Computed values

Formula & Space group & Case & Functional & Remark & Spin-up minus spin-down electron count in the atom's Voronoi cell [electrons] \\
\hline
monoclinic hafnia & P2$_{1}$/c, #14 & pair made of In on the Hf site and Y on the Hf site, charge -1, spin 1/2, about C1 symmetry, nucleus: Hf with 7 O at 2.03 to 2.24 Å, 2.13 Å from the atom with the most spin & DD-PBE0 on HSE06 geometries & this charge is never the stable one & -0.010 \\